{"compound": "4H-SiC", "space_group": "P63mc", "system": "Cd_{Si} defect, 4H polytype, charge +1, spin 3/2, on the hexagonal site of Si, about C3v symmetry, nucleus: C with 4 Si at 1.88 to 1.89 Å, 2.88 Å from the atom with the most spin, mean of 6 alike", "method": "HSE06 hybrid DFT", "¹³C hyperfine A-tensor eigenvalue closest to zero [MHz]": 1.34, "¹³C hyperfine principal value A2 (intermediate in magnitude) [MHz]": 1.48, "largest-magnitude principal value of the ¹³C hyperfine tensor [MHz]": 8.01, "core-polarization contribution to the ¹³C isotropic hyperfine coupling constant [MHz]": -2.45}